Simulation summary

ScGe₃ (Cmcm), (0 0 1)-oriented surface, 3.8 Å film
functional: DFT-r2SCAN
average distance from each atom to its closest neighbor: 2.607 angstrom
film thickness measured between the outermost atomic centers: 2.135 angstrom
separation of the closest pair of atoms: 2.542 angstrom

LaAu₃Al₃, (100) surface slab, about 9 Å thick (on the ordered crystal's own axes), with Ga for the outermost Al
functional: DFT-PBEsol
average distance from each atom to its closest neighbor: 2.636 angstrom
thickness t measured between outermost atomic centres: 6.953 angstrom
distance from a substituent to the closest unsubstituted atom of the slab: 2.585 angstrom

HgGaTeI (P3m1), 2D sheet, 1 layer
functional: HSE06+D3
average distance from each atom to its closest neighbor: 2.668 angstrom
thickness t measured between outermost atomic centres: 5.501 angstrom
a-axis lattice constant: 4.145 angstrom

K₂MoO₂S₂ (C2/c), (0 0 1)-oriented surface, 4.1 Å film
functional: DFT-HSE06
average distance from each atom to its closest neighbor: 2.155 angstrom
film thickness measured between the outermost atomic centers: 3.354 angstrom
separation of the closest pair of atoms: 1.742 angstrom